With r²SCAN + T-matrix and Boltzmann transport, we obtain for Ca on Si's site in 4H-SiC [P63mc] (4H polytype, quasi-cubic (k) Si site, charge +1, 3 unpaired electrons, no free-carrier scattering, 1e20 defects/cm³, averaged over directions) (remark: this method missed its lab check on dopants that give free carriers; the defect's scattering is probably a little low; leaves out scattering by the defect's spin or reorientation) a lattice thermal conductivity at 200 K of 238 W/(m K), a lattice thermal conductivity at 400 K of 119 W/(m K) and a lattice thermal conductivity at 600 K of 84.1 W/(m K).